Simulation summary

Experiment gives PrH2 (Fm-3m) a formation enthalpy of -200 kJ/mol (single crystal, 298 K).
Q: What does PBE give for cubic PrH2 (Fm-3m)?
A: The enthalpy of formation is -0.61 eV/atom.